Mg2HfO4 (space group #12) by r2SCAN + spin-orbit coupling => valence spin splitting 0.00 meV, valence spin splitting coefficient α 0.00 eV Å, conduction spin splitting 0.00 meV, conduction spin splitting coefficient α 0.00 eV Å
CsH5I2O6F4 (space group #14) by r2SCAN + spin-orbit coupling => valence spin splitting 0.00 meV, valence spin splitting coefficient α 0.00 eV Å, conduction spin splitting 0.00 meV, conduction spin splitting coefficient α 0.00 eV Å